Computed values

When a substitutional fluorine impurity (F_O) in an amorphous oxide of In and Zn in the atomic ratio 1:1 (charge +1, as a fluoride ion, with F bonded to Zn at 2.06 Å, In at 2.23 Å, In at 2.26 Å) is calculated with r2SCAN meta-GGA (remark: a learned potential made the glass), the highest harmonic frequency from a partial Hessian of the defect atoms only is 364 cm^-1 and the net charge on that F (Bader partitioning) is -0.80 e.

When interstitial O in non-crystalline In-Ga oxide of metal ratio In:Ga = 1:1 (charge -2, as an oxide ion, with O bonded to Ga at 1.91 Å, In at 2.06 Å, In at 2.07 Å) is calculated with r2SCAN meta-GGA (remark: a learned potential made the glass), the highest harmonic frequency from a partial Hessian of the defect atoms only is 622 cm^-1 and the net charge on that O (Bader partitioning) is -1.30 e.

We ran r2SCAN meta-GGA on a substitutional chlorine impurity (Cl_O) in an amorphous oxide of Ga and Zn in the atomic ratio 1:1 (charge +1, as a chloride ion, with Cl bonded to Zn at 2.27 Å, Zn at 2.80 Å) (remark: a learned potential made the glass) and found that its highest harmonic frequency from a partial Hessian of the defect atoms only is 267 cm^-1 and its net charge on that Cl (Bader partitioning) is -0.68 e.